Calculated properties

formula & symmetry & case & functional & remark & result \\
\hline
HfZrO4 & Pc & C on O's site next to Y on Zr's site, polar orthorhombic phase, Hf and Zr in alternate (001) planes, charge -1, at a 4-fold site of O, C1 symmetry & HSE06 at r²SCAN's lattice & - & bond length C-O (at the defect) 1.562 Å \\
monoclinic ZrO2 & P21/c & complex formed by a C substitutional on O and a La substitutional on Zr (CO–LaZr), charge state 0, 4-fold coordinated O site, C1 symmetry & RPBE at r²SCAN's lattice & - & bond length C-O (at the defect) 1.400 Å \\
bixbyite (Ia-3) In2O3 with a hydroxylated (111) face carrying bridging OH at an areal density of 3.4 nm⁻² & - & C atom (in C5HF6O2; bonded to O and 2 C; one of 2 alike) of reacted hexafluoroacetylacetone (enol) (split into C5HF6O2 (on In) and H (on O)), adsorbate coverage of 0.56 per nm² & r²SCAN+rVV10 & other products may be lower & bond length C-O 1.26 Å; shortest bond length C-C 1.39 Å; longest bond length C-C 1.54 Å; height above the adsorbate-free surface's top heavy atom 1.3 Å \\
hydroxylated m-HfO2(-111) with 2.3 terminal OH, 2.3 bridging OH and 2.3 H2O per nm² & - & C atom (bonded to O and 2 C) of intact adsorbed hexafluoroacetylacetone (enol), adsorbate coverage of 0.76 per nm² & r²SCAN+rVV10 & at best metastable, as a reacted form is lower; a bond of the surface opens & bond length C-O 1.27 Å; shortest bond length C-C 1.38 Å; longest bond length C-C 1.54 Å; height above the adsorbate-free surface's top heavy atom 1.2 Å \\